At the DFT-PBEsol level, a (10-10)-oriented surface of ruthenium (Ru) (t_film = 7.0 Å) shows a mean distance to the nearest neighbour of 2.596 Å, a distance between the film's outermost nuclei of 5.181 Å and a shortest distance between two atoms of 2.594 Å.